{"formula": "Pd6Cd", "sg": "R-3", "xc": "MACE-MPA-0 (machine-learned potential)", "remark": "doubtful: the cell is unstable against strain in DFT", "C11 [GPa]": 232.5, "C12 [GPa]": 118.0, "C13 [GPa]": 79.95, "C33 [GPa]": 247.6, "C44 [GPa]": 23.33}
{"formula": "VPbO2", "sg": "R-3m, No. 166", "xc": "DFT (r2SCAN)", "remark": "doubtful: the cell is unstable against strain in DFT", "C11 [GPa]": -435.2, "C12 [GPa]": 811.9, "C13 [GPa]": 48.34, "C33 [GPa]": 274.8, "C44 [GPa]": -25.63}
{"formula": "ordered Cs0.5Na0.5Br", "sg": "P4/nmm, No. 129", "xc": "PBEsol+D3(BJ)", "remark": "doubtful: the cell is unstable against strain in DFT", "C11 [GPa]": -4.56, "C12 [GPa]": 46.86, "C13 [GPa]": 6.88, "C33 [GPa]": 31.78, "C44 [GPa]": 2.20}
{"formula": "RuN3O3I", "sg": "P63mc, No. 186", "xc": "rVV10", "C11 [GPa]": 17.71, "C12 [GPa]": 6.16, "C13 [GPa]": 4.70, "C33 [GPa]": 24.37, "C44 [GPa]": -1.26}
{"formula": "MgCoPt2B", "sg": "P4/mmm", "xc": "DFT (r2SCAN)", "remark": "doubtful: the cell is unstable against strain in DFT", "C11 [GPa]": 387.7, "C12 [GPa]": 104.6, "C13 [GPa]": 99.98, "C33 [GPa]": 329.3, "C44 [GPa]": 65.96}
{"formula": "MnRu2Sb", "sg": "Fm-3m", "xc": "SevenNet-0 (machine-learned potential)", "C11 [GPa]": 233.5, "C12 [GPa]": 187.6, "C44 [GPa]": -11.34}
{"formula": "LiAg2TlSe2", "sg": "P-3m1", "xc": "GAM", "remark": "doubtful: the cell is unstable against strain in DFT", "C11 [GPa]": 44.69, "C12 [GPa]": 46.22, "C13 [GPa]": 14.72, "C33 [GPa]": 28.03, "C44 [GPa]": 5.07}
{"formula": "Cs2NaMnClF5", "sg": "I4mm, No. 107", "xc": "PET-OMat-S+D3(BJ) (machine-learned potential)", "C11 [GPa]": 57.57, "C12 [GPa]": 2.68, "C13 [GPa]": 11.85, "C33 [GPa]": 66.39, "C44 [GPa]": -47.18}
{"formula": "Hf6GaN", "sg": "R-3, No. 148", "xc": "MACE-MPA-0 (machine-learned potential)", "C11 [GPa]": 160.6, "C12 [GPa]": 87.95, "C13 [GPa]": 72.60, "C33 [GPa]": 224.1, "C44 [GPa]": 25.75}
{"formula": "TiPt2Al", "sg": "P4/mmm, No. 123", "case": "in the unit cell of TiCu2Al", "xc": "DFT-PBEsol", "remark": "doubtful: differences from other cells or methods may come from unequal k-meshes, smearings or other settings", "C11 [GPa]": 242.5, "C12 [GPa]": 346.5, "C13 [GPa]": 295.1, "C33 [GPa]": 433.7, "C44 [GPa]": 170.9}
{"formula": "Cs2TaI6", "sg": "P-3m1, No. 164", "xc": "MACE-MPA-0 (machine-learned potential)", "C11 [GPa]": 16.38, "C12 [GPa]": 7.52, "C13 [GPa]": 2.05, "C33 [GPa]": 5.36, "C44 [GPa]": -0.79}
{"formula": "FeCo4Ni", "sg": "P6/mmm, No. 191", "xc": "DFT-PBEsol", "C11 [GPa]": 398.2, "C12 [GPa]": 172.8, "C13 [GPa]": 116.5, "C33 [GPa]": 431.1, "C44 [GPa]": 47.64, "VRH Poisson's ratio": 0.331}
{"formula": "Ga2AlNAs2", "sg": "P-3m1, No. 164", "xc": "PET-OMAD-S (machine-learned potential)", "remark": "doubtful: the cell is unstable against strain in DFT", "C11 [GPa]": 113.9, "C12 [GPa]": 113.5, "C13 [GPa]": 63.84, "C33 [GPa]": 152.3, "C44 [GPa]": 49.42}
{"formula": "Ca2Sc2O5", "sg": "P4/mmm, No. 123", "xc": "SevenNet-0 (machine-learned potential)", "C11 [GPa]": 154.2, "C12 [GPa]": 182.9, "C13 [GPa]": 63.94, "C33 [GPa]": 156.8, "C44 [GPa]": 36.68}
{"formula": "Zr4NO", "sg": "I41md, No. 109", "xc": "MACE-MPA-0 (machine-learned potential)", "C11 [GPa]": 287.5, "C12 [GPa]": 125.6, "C13 [GPa]": 116.9, "C33 [GPa]": 274.2, "C44 [GPa]": 89.56}
{"formula": "TiAuNiGa", "sg": "F-43m, No. 216", "xc": "PET-OMat-S (machine-learned potential)", "remark": "doubtful: the cell is unstable against strain in DFT", "C11 [GPa]": 138.5, "C12 [GPa]": 148.2, "C44 [GPa]": 45.60}
{"formula": "CClSb", "sg": "I4mm", "case": "at 1.5 GPa", "xc": "PET-OMAD-S+D3(BJ) (machine-learned potential)", "C11 [GPa]": 14.60, "C12 [GPa]": 16.56, "C13 [GPa]": 5.29, "C33 [GPa]": 41.55, "C44 [GPa]": -9.39}
{"formula": "ScAlO3", "sg": "R-3c, No. 167", "xc": "DFT-PBEsol", "remark": "doubtful: the cell is unstable against strain in DFT", "C11 [GPa]": 2.05, "C12 [GPa]": 602.8, "C13 [GPa]": 94.06, "C33 [GPa]": 321.2, "C44 [GPa]": 104.3}
{"formula": "MnPtCoGe", "sg": "F-43m", "xc": "MACE-MPA-0 (machine-learned potential)", "remark": "doubtful: the cell is unstable against strain in DFT", "C11 [GPa]": 149.4, "C12 [GPa]": 191.7, "C44 [GPa]": 47.23}
{"formula": "HfMnIr2", "sg": "Fm-3m, No. 225", "xc": "CHGNet 0.3.0 (machine-learned potential)", "C11 [GPa]": 127.6, "C12 [GPa]": 120.8, "C44 [GPa]": -39.60}
{"formula": "V2CrFe9", "sg": "P4/mmm, No. 123", "xc": "DFT (r2SCAN)", "remark": "doubtful: the cell is unstable against strain in DFT", "C11 [GPa]": 104.9, "C12 [GPa]": 260.8, "C13 [GPa]": 149.7, "C33 [GPa]": 85.40, "C44 [GPa]": 23.88}
{"formula": "Ba2Ca2PBiS", "sg": "I4mm, No. 107", "xc": "MACE-MPA-0+D3(BJ) (machine-learned potential)", "C11 [GPa]": 90.52, "C12 [GPa]": 14.87, "C13 [GPa]": 10.97, "C33 [GPa]": 72.41, "C44 [GPa]": -113.8}
{"formula": "Pt", "sg": "Im-3m, No. 229", "xc": "HSE03", "remark": "doubtful: the cell is unstable against strain in DFT", "C11 [GPa]": 213.9, "C12 [GPa]": 293.1, "C44 [GPa]": 137.3}
{"formula": "Sc5Ir4Ga", "sg": "P4/mmm, No. 123", "xc": "PET-OMat-S (machine-learned potential)", "C11 [GPa]": 146.8, "C12 [GPa]": 155.6, "C13 [GPa]": 115.1, "C33 [GPa]": 169.3, "C44 [GPa]": 78.80}
{"formula": "Sr2AsF", "sg": "R-3m, No. 166", "xc": "DFT-PBEsol", "remark": "doubtful: the cell is unstable against strain in DFT", "C11 [GPa]": 55.62, "C12 [GPa]": 38.87, "C13 [GPa]": 22.28, "C33 [GPa]": 33.32, "C44 [GPa]": 19.28}
{"formula": "CaPdSn6", "sg": "P4/mmm, No. 123", "xc": "PET-OMAD-S (machine-learned potential)", "C11 [GPa]": 65.43, "C12 [GPa]": 44.94, "C13 [GPa]": 42.14, "C33 [GPa]": 81.90, "C44 [GPa]": -11.11}
{"formula": "CaIn2S4", "sg": "R3m, No. 160", "xc": "PET-OMAD-S+D3(BJ) (machine-learned potential)", "C11 [GPa]": 66.08, "C12 [GPa]": 61.94, "C13 [GPa]": 54.26, "C33 [GPa]": 85.68, "C44 [GPa]": -14.50}
{"formula": "SnMo2S5Te", "sg": "P3m1", "xc": "rev-vdW-DF2", "remark": "doubtful: the cell is unstable against strain in DFT", "C11 [GPa]": 165.2, "C12 [GPa]": 54.15, "C13 [GPa]": 13.71, "C33 [GPa]": 42.77, "C44 [GPa]": -37.53}
{"formula": "Mg2Ga6N", "sg": "Fm-3m", "xc": "PET-MAD-S 1.6 (machine-learned potential)", "C11 [GPa]": 13.14, "C12 [GPa]": 68.51, "C44 [GPa]": -5.29}
{"formula": "Ni3AgCu4In4", "sg": "P3m1, No. 156", "xc": "PET-OMat-S (machine-learned potential)", "C11 [GPa]": 165.8, "C12 [GPa]": 100.8, "C13 [GPa]": 70.06, "C33 [GPa]": 128.9, "C44 [GPa]": 9.61}
{"formula": "Ga4NAsSb2", "sg": "P3m1, No. 156", "xc": "PET-OMat-S (machine-learned potential)", "C11 [GPa]": -17.44, "C12 [GPa]": 133.1, "C13 [GPa]": 32.64, "C33 [GPa]": 110.1, "C44 [GPa]": 20.25}
{"formula": "Ba2LaTaO6", "sg": "R-3, No. 148", "xc": "hybrid DFT (HSE06)", "remark": "doubtful: the cell is unstable against strain in DFT", "C11 [GPa]": 172.1, "C12 [GPa]": 149.4, "C13 [GPa]": 95.49, "C33 [GPa]": 185.3, "C44 [GPa]": -2.64}